DFT results

r2SCAN+rVV10 run on InCl3 adsorbate on a bare silicon (100) substrate, p(2×2) buckled-dimer surface, coverage 0.85 per nm², intact (remark: this method missed its lab check; partly dissociated, with a bond stretched by over 18%; counts from the monomer, though the vapour can be largely dimers; at best metastable, as a reacted form is lower in r2SCAN+rVV10) finished: adsorption energy, negative when adsorption is favourable = -3.57 eV
rev-vdW-DF2 run on MoOCl4 on Mo(110) with 7.1 preadsorbed CH3 per nm², 1.12 nm² cell (remark: this method missed its lab check on clean surfaces; the layer rearranges into a higher form than its reference, and a lower one may exist) finished: surface binding energy of the adsorbate, Eb (negative if bound) = -3.04 eV
ωB97M-V//r2SCAN+rVV10 run on TiCl4 on OH-terminated hexagonal La2O3(0001) with 10.0 OH per square nanometre, coverage 0.83 per nm², intact (remark: not checked against measurements; one of several forms of this termination; the surface is metastable, as it has a lower form; a bond of the surface opens) finished: adsorption energy, negative when adsorption is favourable = -3.67 eV
ωB97M-V//r2SCAN+rVV10 run on phenol adsorbed on hydroxylated α-Al2O3(0001), with 15.3 bridging OH per nm², coverage 0.73 per nm², intact (remark: not checked against measurements) finished: adsorption energy, negative when adsorption is favourable = -0.93 eV
RPBE-D3//r2SCAN+rVV10 run on N2 bound to hydroxylated monoclinic HfO2(-111), areal OH densities: terminal 2.3/nm², bridging 2.3/nm², coverage 0.76 per nm², intact (remark: not checked against measurements) finished: adsorption energy, negative when adsorption is favourable = -0.23 eV
ωB97M-V//r2SCAN+rVV10 run on α-cristobalite SiO2(101) (4.9 single silanols per nm²) with adsorbed OH, coverage 0.61 per nm², intact (remark: the same calculation in r2SCAN+rVV10 missed its lab check) finished: adsorption energy, negative when adsorption is favourable = -0.48 eV
rev-vdW-DF2 run on Cu(acac)2 adsorbed on Al-terminated θ-CuAl2(001) precovered with 1.1 acac per nm², 1.83 nm² cell, acac: acetylacetonate (remark: this method missed its lab check on clean surfaces; it may split as it lands) finished: surface binding energy of the adsorbate, Eb (negative if bound) = -4.83 eV
ωB97M-V//r2SCAN+rVV10 run on butanal adsorbed on amorphous Si3N4 with 4.3 NH2 and 4.3 NH per nm², coverage 0.86 per nm², intact (remark: not checked against measurements; one small patch, and a learned potential made the glass; the surface is metastable, as it has a lower form; at best metastable, as a reacted form is lower in r2SCAN+rVV10) finished: adsorption energy, negative when adsorption is favourable = -0.81 eV
r2SCAN+rVV10 run on TiCl4 adsorbed on TiN(111) with F occupying all sites of the next N layer, coverage 1.08 per nm², intact (remark: not checked against measurements; an idealized termination) finished: adsorption energy, negative when adsorption is favourable = -0.42 eV
optB88-vdW//rev-vdW-DF2 run on CH3C(CH2)OH(ads) on Cu(111) (remark: the same calculation in rev-vdW-DF2 missed its lab check) finished: surface binding energy of the adsorbate, Eb (negative if bound) = -0.67 eV, formation energy E_f with respect to gaseous CH4, H2O and H2 = 2.64 eV
r2SCAN+rVV10 run on atomic Cl adsorbed on diamond(100)-(2×1), with one H on each dimer atom, coverage 0.99 per nm² (remark: not checked against measurements; the gap nearly closes, so it's sensitive to the cell and method) finished: adsorption energy, negative when adsorption is favourable = -0.94 eV, adsorption energy referenced to half a gas-phase Cl2 molecule = 0.37 eV
r2SCAN+rVV10//rev-vdW-DF2 run on chd adsorbed on Al-terminated RuAl(100), chd: 1,3-cyclohexadiene (remark: the same calculation in rev-vdW-DF2 missed its lab check) finished: surface binding energy of the adsorbate, Eb (negative if bound) = -1.69 eV, E_f (vs. CH4(g), H2(g)) = 5.71 eV
r2SCAN+rVV10//rev-vdW-DF2 run on BH2F adsorbed on W(110) (remark: the same calculation in rev-vdW-DF2 missed its lab check) finished: surface binding energy of the adsorbate, Eb (negative if bound) = -2.53 eV, formation energy E_f with respect to gaseous BH3, HF and H2 = -3.96 eV
RPBE//rev-vdW-DF2 run on Al(C2H5)3 adsorbed on Al/Ni-terminated NiAl(110) precovered with 5.3 C2H5 per nm², 0.94 nm² cell (remark: the same calculation in rev-vdW-DF2 missed its lab check on clean surfaces; the layer rearranges into a lower form than its reference; an adsorbed state may be short-lived) finished: surface binding energy of the adsorbate, Eb (negative if bound) = 0.30 eV
optB88-vdW//rev-vdW-DF2 run on HCN adsorbed on an aluminum-terminated γ-TiAl(110) slab (remark: the same calculation in rev-vdW-DF2 missed its lab check) finished: surface binding energy of the adsorbate, Eb (negative if bound) = -2.53 eV, formation energy E_f with respect to gaseous CH4, NH3 and H2 = 0.57 eV
r2SCAN+rVV10//rev-vdW-DF2 run on CH3Br* on Si-terminated Mo3Si(110) (remark: the same calculation in rev-vdW-DF2 missed its lab check) finished: surface binding energy of the adsorbate, Eb (negative if bound) = -0.64 eV, formation energy E_f with respect to gaseous CH4, HBr and H2 = 0.20 eV
r2SCAN+rVV10 run on ClF3 adsorbed on fluorinated monoclinic ZrO2(-111), with 18.0 F per nm², coverage 0.75 per nm², intact (remark: not checked against measurements; partly dissociated, with a bond stretched by over 18%; the surface is metastable, as it has a lower form; a bond of the surface opens) finished: adsorption energy, negative when adsorption is favourable = -0.94 eV
rev-vdW-DF2 run on Si(nPr)(OMe)3 adsorbed on bare Ru(0001), coverage 0.63 per nm², intact (remark: the same calculation in r2SCAN+rVV10 missed its lab check) finished: adsorption energy, negative when adsorption is favourable = -1.53 eV
ωB97M-V//r2SCAN+rVV10 run on AlMe2Cl adsorbed on bare amorphous InGaZnO4, coverage 0.86 per nm², intact (remark: not checked against measurements; one small patch, and a learned potential made the glass; counts from the monomer, though the vapour can be largely dimers; at best metastable, as a reacted form is lower in r2SCAN+rVV10) finished: adsorption energy, negative when adsorption is favourable = -3.05 eV
r2SCAN+rVV10 run on Mo(CO)6 adsorbed on Co(0001) bearing a monolayer H overlayer in fcc hollows, coverage 1.19 per nm², intact (remark: not checked against measurements) finished: adsorption energy, negative when adsorption is favourable = -0.46 eV
ωB97M-V//r2SCAN+rVV10 run on SiMe4 adsorbed on hydroxylated anatase TiO2(001), with 4.7 terminal OH per nm², coverage 0.78 per nm², intact (remark: not checked against measurements; the real surface's reconstruction is left out) finished: adsorption energy, negative when adsorption is favourable = -0.48 eV
RPA+rSE@PBEsol//r2SCAN+rVV10 run on H2O adsorbed at the bare (111) facet of Cu2O, coverage 0.81 per nm², intact finished: adsorption energy, negative when adsorption is favourable = -1.19 eV
HSE06-D3//r2SCAN+rVV10 run on AlMe3 adsorbed on bare rutile SnO2(110), coverage 0.78 per nm², intact (remark: not checked against measurements; the gap nearly closes, so it's sensitive to the cell and method; depends on the slab's thickness; counts from the monomer, though the vapour can be largely dimers; at best metastable, as a reacted form is lower in r2SCAN+rVV10) finished: adsorption energy, negative when adsorption is favourable = -1.77 eV
RPA+rSE@PBEsol//r2SCAN+rVV10 run on AlCl3 on Si0.5Ge0.5(100)-(2×1):H, one H on every dimer atom, coverage 0.82 per nm², intact (remark: not checked against measurements; one random arrangement of the alloy; counts from the monomer, though the vapour can be largely dimers) finished: adsorption energy, negative when adsorption is favourable = -0.83 eV